Calculated properties

| compound | system | functional | remark | result |
|---|---|---|---|---|
| CH3 adsorbate on the Ir(111) slab with a pre-existing adlayer of 1.9 Cp rings/nm² | 1.61 nm² surface supercell | RPBE//rev-vdW-DF2 | the same calculation in rev-vdW-DF2 missed its lab check on clean surfaces; the layer has a lower arrangement that the search missed | adsorption energy (negative if bound) -1.46 eV |
| SiCl4 adsorbed on Co/Si-terminated CoSi(100) precovered with 6.8 Cl per nm² | 1.17 nm² cell | optB88-vdW//rev-vdW-DF2 | the same calculation in rev-vdW-DF2 missed its lab check on clean surfaces | adsorption energy (negative if bound) -0.51 eV |
| Rh(acac)(CO)2 coadsorbed with preadsorbed Si (4.5 per nm²) on Rh(211) | 1.78 nm² cell, acac: acetylacetonate | optB88-vdW//rev-vdW-DF2 | the same calculation in rev-vdW-DF2 missed its lab check on clean surfaces | adsorption energy (negative if bound) -3.44 eV |
| Co(tmeda)Cl2 adsorbed on Si-terminated CoSi2(111) precovered with 8.1 Cl per nm² | 1.49 nm² cell, tmeda: tetramethylethylenediamine | rev-vdW-DF2 | this method missed its lab check on clean surfaces; the surface itself rearranges | adsorption energy (negative if bound) -0.98 eV |
| N2 adsorbed on Ru(0001) precovered with 9.8 CO per nm² | 1.02 nm² cell | rev-vdW-DF2 | this method missed its lab check on clean surfaces | adsorption energy (negative if bound) -0.69 eV; change in adsorption energy from the clean surface (positive if weaker) 0.05 eV |
| Mo(CO)6 on the Mo/Si-terminated (110) surface of tetragonal MoSi2 | - | optB88-vdW//rev-vdW-DF2 | the same calculation in rev-vdW-DF2 missed its lab check | adsorption energy (negative if bound) -1.17 eV; formation energy (against Mo(s), CH4(g), H2O(g) and H2(g)) 9.56 eV |
| MoO2Br2(ads) on Al-precovered Mo(110) with an Al areal density of 14.3 × 10^14 cm⁻² | 1.12 nm² surface supercell | optB88-vdW//rev-vdW-DF2 | the same calculation in rev-vdW-DF2 missed its lab check on clean surfaces; an adsorbed state may be short-lived; it may split as it lands | adsorption energy (negative if bound) -3.94 eV; change in adsorption energy from the clean surface (positive if weaker) 1.44 eV |
| HCOOH on Ge(100)-(2×1) with each dimer atom capped by a single Cl | intact molecule, surface coverage 0.78 nm^-2 | RPBE-D3//r2SCAN+rVV10 | not checked against measurements | adsorption energy (negative if bound) -0.31 eV |
| AlCpI2 adsorbed on Al-terminated Ni2Al3(10-11) | - | optB88-vdW//rev-vdW-DF2 | the same calculation in rev-vdW-DF2 missed its lab check; an adsorbate's ring lies on the surface, and has nearly left its metal; some starts fell apart, so it may be short-lived | adsorption energy (negative if bound) -2.91 eV; formation energy (against Al(s), CH4(g), HI(g) and H2(g)) 0.77 eV |
| atomic Cl adsorbed on Si-terminated tetragonal WSi2(112) precovered with 4.8 Cl per nm² | 1.24 nm² cell | optB88-vdW//rev-vdW-DF2 | the same calculation in rev-vdW-DF2 missed its lab check on clean surfaces; the surface itself rearranges | adsorption energy (negative if bound) -3.07 eV; change in adsorption energy from the clean surface (positive if weaker) 0.73 eV |
| MoCl5 on the (111) face of fluorinated bixbyite In2O3 with 3.4 bridging F/nm² | intact molecule, surface coverage 0.56 nm^-2 | ωB97M-V//r2SCAN+rVV10 | not checked against measurements; at best metastable, as a reacted form is lower in r2SCAN+rVV10; a bond of the surface opens | adsorption energy (negative if bound) -2.50 eV |
| SiHCl3 on Si(111) whose top Si atoms each carry one Cl | intact molecule, surface coverage 0.87 nm^-2 | RPBE-D3//r2SCAN+rVV10 | not checked against measurements | adsorption energy (negative if bound) -0.26 eV |
| acetylacetone (enol) adsorbed on bare zinc-blende ZnS(110) | coverage 0.82 per nm², intact | r2SCAN+rVV10 | this method missed its lab check | adsorption energy (negative if bound) -1.10 eV |
| adsorbed BCl3 on bare Au(111) | intact molecule, surface coverage 0.86 nm^-2 | vdW-DF2 | the same calculation in r2SCAN+rVV10 missed its lab check; the real surface's reconstruction is left out | adsorption energy (negative if bound) -0.36 eV |
| W(CO)6 adsorbed on bare bixbyite Y2O3(111) | coverage 0.52 per nm², intact | RPBE-D3//r2SCAN+rVV10 | not checked against measurements | adsorption energy (negative if bound) -1.31 eV |
| CH3C(CH2)CH3(ads) on HfN(100) with Hf/N termination | - | RPBE//rev-vdW-DF2 | the same calculation in rev-vdW-DF2 missed its lab check | adsorption energy (negative if bound) -0.03 eV; formation energy (against CH4(g) and H2(g)) 3.65 eV |
| RhF5 adsorbed on a MnP-type RhSi(011) slab (axes b < a < c), Si-terminated and precovered with 7.6 F per nm² | 1.58 nm² surface supercell | r2SCAN+rVV10//rev-vdW-DF2 | the same calculation in rev-vdW-DF2 missed its lab check on clean surfaces; the surface itself rearranges; the layer rearranges into a higher form than its reference, and a lower one may exist; an adsorbed state may be short-lived; the search may have missed a lower arrangement of the layer | adsorption energy (negative if bound) -4.62 eV; change in adsorption energy from the clean surface (positive if weaker) 2.78 eV |
| HBr adsorbed on α-cristobalite SiO2(101) with 4.9 NH2 per nm² | coverage 0.61 per nm², intact | ωB97M-V//r2SCAN+rVV10 | not checked against measurements; the surface is metastable, as it has a lower form; at best metastable, as a reacted form is lower in r2SCAN+rVV10 | adsorption energy (negative if bound) -0.39 eV |
| SiMeCl3 adsorbed on bare monoclinic ZrO2(-111) | coverage 0.75 per nm², intact | RPBE-D3//r2SCAN+rVV10 | not checked against measurements; at best metastable, as a reacted form is lower in r2SCAN+rVV10 | adsorption energy (negative if bound) -0.92 eV |
| SiF4 adsorbate on a clean GaN(10-10) substrate | intact molecule, surface coverage 1.01 nm^-2 | rev-vdW-DF2//r2SCAN+rVV10 | not checked against measurements; partly dissociated, with a bond stretched by over 18% | adsorption energy (negative if bound) -2.02 eV |
| ZnEt2 adsorbed on AlN(0001), with three F for every four top Al atoms | intact molecule, surface coverage 1.00 nm^-2 | ωB97M-V//r2SCAN+rVV10 | not checked against measurements; the slab has an unscreened polarization field; at best metastable, as a reacted form is lower in r2SCAN+rVV10; a bond of the surface opens | adsorption energy (negative if bound) -2.30 eV |
| Al(C2H5)3 adsorbed on Al-terminated RuAl(100) precovered with 1.9 PF3 per nm² | 1.07 nm² cell | optB88-vdW//rev-vdW-DF2 | the same calculation in rev-vdW-DF2 missed its lab check on clean surfaces; an adsorbed state may be short-lived | adsorption energy (negative if bound) -2.00 eV; change in adsorption energy from the clean surface (positive if weaker) -0.31 eV |
| Cl2 adsorbed on amorphous Al2O3 with 7.2 F per nm² | coverage 0.90 per nm², intact | HSE06-D3//r2SCAN+rVV10 | not checked against measurements; one small patch, and a learned potential made the glass; the surface is metastable, as it has a lower form | adsorption energy (negative if bound) -0.52 eV |
| aniline adsorbed on TiN(111), with a full layer of F in the places of the next N | coverage 1.08 per nm², intact | rev-vdW-DF2 | not checked against measurements; an idealized termination | adsorption energy (negative if bound) -0.45 eV |